We ran r2SCAN+rVV10 on LaHfO₂(AsO₄) (space group P1̄, no. 2) and found that its ΔE vs. competing phases is 23 meV/atom.
When ordered Sr₀.₆Ca₀.₄O (space group C2/m, no. 12) is calculated with r2SCAN meta-GGA, the ΔE vs. competing phases is 31 meV/atom.